formula, symmetry, case, method, remark, result
Co3C, Pnma, "(031) surface, ending in C over 2 Co", r2SCAN, -, surface energy σ 1.98 J/m2
ZrSeS2, P2_1/m, "(101) facet, top layer S, then ZrS, Se and S, from the bulk band edges", r2SCAN+rVV10, -, CBM depth below vacuum 4.45 eV
C10H8N6Se2Zn, Cmce, "H vacancy, site 16g at 0.11 0.18 0.06", r2SCAN+rVV10 with HSE06 band edges, -, (−/0) acceptor level above the valence band 1.81 eV; (−/0) acceptor level below the conduction band 1.22 eV
CdGeAsP, I-42d, randomly substituted solid solution, r2SCAN+rVV10, -, average Cd–As nearest-neighbor distance 2.63 Å; average Cd–P nearest-neighbor distance 2.56 Å; average Ge–As nearest-neighbor distance 2.42 Å; average Ge–P nearest-neighbor distance 2.34 Å
Cd0.486Zn0.514Se, F-43m, randomly substituted solid solution, HSE06, -, calculated band gap with SOC 1.80 eV; calculated band gap bowing parameter 0.39 eV
famatinite Cu3SbS4, -, "(102) facet, top layer S, then Cu3SbS2", r2SCAN, -, "surface relaxation Δz of the outer S atoms (relative to the slab center, outward positive) -0.12 Å"
titanium ruthenium silicide (TiRuSi), Ima2, "(110) facet, top layer half a layer of Ru, then Ti", r2SCAN, -, surface energy σ 2.54 J/m2
zinc-blende AlN, -, "Si atom occupying an Al lattice site (SiAl), growth conditions most conducive to defect formation", r2SCAN with HSE06 band edges, -, E_form (E_F at midgap) -0.98 eV
Ca2In, Pnma, "(101) surface, ending in In over Ca and Ca", r2SCAN, -, surface energy σ 0.72 J/m2
Zn0.933Pb0.067S, F-43m, randomly substituted solid solution, r2SCAN, "The cell didn't keep the structure that is given, since its atoms moved up to 1.1 Å from their sites, so its values are those of a distorted form", cell volume per atom 20.3 Å³/atom
MnAlTeO6, C2/c, "(010) surface, ending in Al over 2 O and TeO2", r2SCAN+U, -, "surface relaxation Δz of the outer Al atoms (relative to the slab center, outward positive) -0.33 Å"
Sn0.619S0.381O2, P4_2/mnm, randomly substituted solid solution, r2SCAN, "The cell didn't keep the structure that is given, since its atoms moved up to 1.0 Å from their sites, so its values are those of a distorted form; Its mixing energy is beyond any such alloy's, so the calculation probably failed", cell volume per atom 12.8 Å³/atom